We ran HSE06 ΔSCF on r2SCAN+rVV10 geometries on a V atom (in Cl2OV; bonded to O and 2 Cl, and to O of the surface) of the adsorbed product of the step O-H* + VOCl3 → O-VOCl2* + HCl on α-cristobalite SiO2(101) with 4.9 single silanols per nm² (coverage 0.61 per nm²) (remark: not checked against measurements; the product may have lower forms; less sure, as electrons probably drifted into a level that the hole pulls down; less sure for a transition metal in a compound) and found that its V 2p3/2 core-level shift relative to V bonded to O and 3 Cl in gas-phase VOCl3 is -0.50 eV.

We ran PBEsol ΔSCF on r2SCAN+rVV10 geometries on a V atom (bonded to 4 O) of gaseous triisopropoxooxovanadium (VO(OiPr)3) (molecule in isolation) (remark: its lab check passed, but lacked some of these elements; less sure for a transition metal in a compound) and found that its V 2p3/2 core-level shift relative to V bonded to O and 3 Cl in gas-phase VOCl3 is -2.04 eV.